DFT results

* Rh3InPb2 (P6/mmm): r2SCAN+rVV10 highest Drude plasma frequency along any direction 6.52 eV, plasma frequency anisotropy (ω_p,max − ω_p,min) 4.18 eV